Calculated properties

Sc2Ba2O5 in P4/mmm, under an applied pressure of 9 GPa | rigid-ion Morse (force field) | volume: 15 Å³ per atom
BaSrCa4P4 in C2/m | PBE0 | volume: 30 Å³ per atom
CuSc2O in R3m | r2SCAN+rVV10 | volume: 14 Å³ per atom
GaZnTiMg in Pmmm | PET-MAD-S 1.6 (machine-learned potential) | volume: 16 Å³ per atom